Computed values

At the HSE level, UIr3B2 in P6/mmm (+1.5% uniaxial strain along [0001]) shows a net magnetization of 0.34 μB per atom.

According to PET-OMAD-S (machine-learned potential), Na2LiWO3H3 in #146 has a bulk modulus B0 of 36 GPa.